| crystal | symmetry | theory | result |
|---|---|---|---|
| monoclinic Ti2Pd4Pt | C2/m | r2SCAN | interband ε2 (0.5 eV) 57; interband ε2 (0.75 eV) 40; interband ε2 (1 eV) 31; interband ε2 (1.25 eV) 29; interband ε2 (1.5 eV) 27; interband ε2 (2 eV) 30 |
| orthorhombic FrPu2Cl7 | Cmmm | r²SCAN+rVV10 | energy above hull 25 meV/atom; density 4.85 g/cm³; formation energy with spin-orbit coupling -2.433 eV/atom |
| tetragonal Cs2Ga3 | I4/mmm | r²SCAN + spin-orbit coupling | valence spin splitting 0.00 meV; valence spin splitting coefficient α 0.00 eV Å; conduction spin splitting 0.00 meV; conduction spin splitting coefficient α 0.00 eV Å |
| SrAu4Zn2Al | R-3m | r2SCAN | quadrupole coupling size (Zn) 12.0 MHz; highest NQR line (Zn) 3.60 MHz; field gradient Vzz (Al) 0.85 ×10²¹ V/m²; field gradient's asymmetry (Al) 0.00; quadrupole coupling size (Al) 3.01 MHz; highest NQR line (Al) 0.902 MHz |
| BiMnWO6 | Cc | r²SCAN+U | magnetisation 0.40 T |
| trigonal NaBaMoF6 | P312 | r²SCAN+U | mean Bader charge (Na) 0.90 e; mean Bader charge (Ba) 1.77 e; mean Bader charge (Mo) 2.16 e; mean Bader charge (F) -0.80 e |
| triclinic NbIBr3Cl | P-1 | r²SCAN+rVV10 | electrons per atom (filled shells, Nb 4d) 3.7; electrons per atom (filled shells, I 5p) 5.0; band centre from the valence band top (filled shells, I 5p) -1.32 eV; electrons per atom (filled shells, Br 4p) 5.2; band centre from the valence band top (filled shells, Br 4p) -1.94 eV; electrons per atom (filled shells, Cl 3p) 5.3 |
| tetragonal Cs2USCl5 | I4mm | HSE06 | calculated least direct gap 3.12 eV |
| triclinic LiMo3O4(PO4)3 | P-1 | r²SCAN+U | energy above hull 15 meV/atom; density 3.62 g/cm³ |
| cubic Ba2PaVO6 | Fm-3m | r2SCAN | net magnetic moment 0.00 μB/atom |
| orthorhombic Ca5MgCu2 | Immm | r2SCAN | mean Bader charge (Ca) 1.16 e; mean Bader charge (Mg) -1.53 e; mean Bader charge (Cu) -2.13 e |
| orthorhombic YAu4Al2 | Pnma | r2SCAN | mean Bader basin volume (Y) 14.8 Å³; mean Bader basin volume (Au) 25.6 Å³; mean Bader basin volume (Al) 7.2 Å³ |
| rhombohedral LaInSe2 | R-3m | r²SCAN + spin-orbit coupling | valence spin splitting 0.00 meV; valence spin splitting coefficient α 0.00 eV Å; conduction spin splitting 0.00 meV; conduction spin splitting coefficient α 0.00 eV Å |
| trigonal YHf2P3 | P-3m1 | r2SCAN | field gradient Vzz (Y) 0.67 ×10²¹ V/m²; field gradient's asymmetry (Y) 0.00; field gradient Vzz (Hf) -1.99 ×10²¹ V/m²; field gradient's asymmetry (Hf) 0.00; quadrupole coupling size (Hf) 162 MHz; highest NQR line (Hf) 34.7 MHz |
| monoclinic RbHgF4 | C2/c | r2SCAN | distance to the next valence band of its spin 0.00 eV |
| C6H9AsO6 | R3c | r²SCAN+rVV10 | mean Bader charge (C) 0.77 e; mean Bader charge (H) 0.10 e; mean Bader charge (As) 1.81 e; mean Bader charge (O) -1.21 e |
| hcp Ho | - | r2SCAN | interband ε2 (3 eV) 13; interband ε2 (5 eV) 3.4 |
| rhombohedral Tl2BaTe2 | R-3m | r²SCAN+rVV10 | elastic constant (C11) 48.2 GPa; elastic constant (C12) 15.0 GPa; elastic constant (C13) 19.8 GPa; elastic constant (C33) 28.4 GPa; elastic constant (C44) 23.6 GPa; elastic constant (C14) -12.2 GPa |
| VCuSb | I4/mmm | r2SCAN | states at the Fermi level per eV per atom of its element (V 3d) 0.78; states at the Fermi level per eV per atom of its element (Cu 3d) 0.18; states at the Fermi level per eV per atom of its element (Sb 5s) 0.054; states at the Fermi level per eV per atom of its element (Sb 5p) 0.38 |
| trigonal PbDyAgCl6 | P-31c | r²SCAN+rVV10 | electron density of states mass 2.0 m_e; effective density of conduction states at 300 K 7e+19 per cm³; distance to the next conduction band 0.10 eV; hole mass 2.1 m_e; hole density of states mass 2.9 m_e; effective density of valence states at 300 K 1.3e+20 per cm³ |
| orthorhombic YPd3Au2 | Cmmm | r2SCAN | volume 17.3 Å³/atom |
| rhombohedral Sr2MnPdO6 | R-3m | r²SCAN+U | electron mass (in the ab plane) 2.7 m_e; electron mass (along c) 6.8 m_e |
| NaIn(AsO4)F | C2/c | r²SCAN + spin-orbit coupling | valence spin splitting 0.00 meV; valence spin splitting coefficient α 0.00 eV Å; conduction spin splitting 0.00 meV; conduction spin splitting coefficient α 0.00 eV Å |
| orthorhombic CeCoOs | Imma | r2SCAN | absorption of a small sphere in water (400 to 700 nm) 9.9 μm²/μm³; absorption of a small sphere in water (700 to 1350 nm) 3.2 μm²/μm³ |